Compound  Space group  Case  Theory  Paramagnetic Curie temperature θp by total-energy mapping of magnetic orders [K]  Width of the magnon spectrum from mapping the energies of magnetic orders onto a spin model [meV]  Spin-wave velocity vsw from exchange constants fitted to different magnetic orders [km/s]  lab value
NiAs-type MnSe  P63/mmc  transition: Néel  r2SCAN fit to orders  -912  66  30.5  MnSe (α, Fm-3m): Curie-Weiss temperature -361 K (magnetic susceptibility)